At the DFT-PBEsol level, CdFe6Si (R-3m, #166) shows an energy of formation of 0.02 eV per atom.